Simulation summary

H in fcc Ir (at the Σ5 (001) twist GB), interstitial occupancy, solute areal density of 1.35×10¹⁴ cm⁻² by r2SCAN => shortest H-Ir distance 1.86 Å, Bader charge of the H solute -0.11 e, expansion normal to the boundary, relative to the clean one 0.03 Å